* Y₄SiSb₂ [No. 122], Pb-for-Sb substitution, 1/8 substitution: HSEsol density of states within about 0.4 eV of the Fermi level 0.668 states/eV per atom
* Zn₂Rh₂Sr [No. 139], neutral Zn on the Rh site (6-fold site), supercell of 30 atoms: DFT-PBEsol density of states within about 0.4 eV of the Fermi level 0.578 states/eV per atom
* A15 IrMo₃, Ta-for-Mo substitution, 16.7% Ta doping: r2SCAN+SOC density of states within about 0.4 eV of the Fermi level 0.985 states/eV per atom
* B2 RhAl [Pm-3m], Ti substituting for Rh, 1 in 16: DFT-HSE06 density of states within about 0.4 eV of the Fermi level 0.165 states/eV per atom, spin polarisation near the Fermi level 21.90 %, net spin moment of the cell 2.764 μB, largest spin moment on one atom 1.558 μB
* ZnCuPt₂ [No. 166], neutral Pt vacancy, supercell of 36 atoms: r2SCAN+SOC density of states within about 0.4 eV of the Fermi level 0.459 states/eV per atom
* Zr3Ti3NiSb2 [P31m], neutral Sb-on-Ti antisite, 27-atom cell: DFT-r2SCAN density of states within about 0.4 eV of the Fermi level 0.795 states/eV per atom
* Ti₂Hf₂SSe₇ [No. 156], neutral Ti on the Hf site (next to 3 S and 3 Se), supercell of 36 atoms: optB88-vdW density of states within about 0.4 eV of the Fermi level 0.330 states/eV per atom
* BaCaN4 [C2], neutral Ca vacancy, 24-atom cell: r2SCAN+SOC density of states within about 0.4 eV of the Fermi level 0.460 states/eV per atom
* HfZrTi2Se8 [C2/m]: rVV10 density of states within about 0.4 eV of the Fermi level 0.305 states/eV per atom, shear modulus (Hill average) 22.82 GPa, Young's modulus (Hill average) 56.71 GPa, Poisson's ratio (Hill average) 0.243
* Al₅RhMoW [No. 123], Si-for-Al substitution (next to 6 Al, 2 Mo, 2 Rh and 2 W), 1/20 substitution: DFT-PBEsol density of states within about 0.4 eV of the Fermi level 0.671 states/eV per atom
* Ti3NbN4 [Pm-3m]: DFT-r2SCAN density of states within about 0.4 eV of the Fermi level 0.438 states/eV per atom
* antiperovskite PbLa₃C, neutral Pb vacancy, supercell of 40 atoms: DFT-HSE06 density of states within about 0.4 eV of the Fermi level 0.547 states/eV per atom